Ti2ZrHfS8 [P3m1, No. 156], biaxially strained by +4.5% in the (0001) plane by HSEsol => computed band gap 0.8 eV
CuNiCo [I4mm, No. 107], uniaxial strain ∥ [110]: +0.5% by GGA-PBEsol => magnetic moment 0.7 μB/atom
wurtzite HgSe [P63mc] by GGA-PBE (remark: doubtful: it includes the strain energy of another functional's geometry) => energy relative to the zinc blende structure 5.15 meV/atom
VBiCd2O6 [Cmc2_1, No. 36] by r²SCAN => magnetic moment 0.0 μB/atom
cesium lead iodide [I4/mcm, No. 140], uniaxial ε_[100] = +3.6%, ε⊥ = 0 by PBE+D3 => hole mass (harmonic mean over directions) 0.202 m_e
Zr2PbO3 [P-6m2], at 3 GPa by PET-OMat-S (machine-learned potential) => volume 15 Å³/atom
MoWS2Se2 [P3m1, No. 156], external pressure of 1.5 GPa by PBE+D3(BJ) => lattice constant a 3.198 Å, lattice constant c 24.45 Å, density 7.697 g/cm³, mean distance to the nearest neighbour 2.452 Å, shortest distance from W to its first shell of neighbours 2.407 Å, longest distance from W to its first shell of neighbours 2.526 Å
Ge2BiGaTe5 [P3m1] by LDA (remark: doubtful: the cells may differ in a second way, such as a distortion that only some of them made, so their differences needn't come from the stated change) => density of states within about 0.2 eV of the Fermi level 0.381 states/eV per atom
Ti2LiO4 spinel, biaxially strained by +3% in the (001) plane by GGA-PBE => computed band gap 0.0 eV
In3Ca2As3 [P4mm, No. 99] by GGA-PBEsol => lattice constant a 4.425 Å, lattice constant c 9.427 Å, density 5.841 g/cm³, mean distance to the nearest neighbour 2.968 Å
Ta2Nb2CrWN6 [P-6] by GGA-PBE (remark: doubtful) => computed band gap 0.0 eV
BeTa2 [I4/mcm, No. 140], same cell size and shape as Ta2Ni by GGA-PBEsol => density of states within about 0.2 eV of the Fermi level 0.736 states/eV per atom, Drude plasma energy (mean over directions) 3.863 eV, Drude plasma energy (in the basal plane) 3.269 eV, Drude plasma energy (along c) 4.838 eV, resistivity times mean free path, ρλ (mean over directions) 11.96 10⁻¹⁶ Ω m², resistivity times mean free path, ρλ (in the basal plane) 15.94 10⁻¹⁶ Ω m²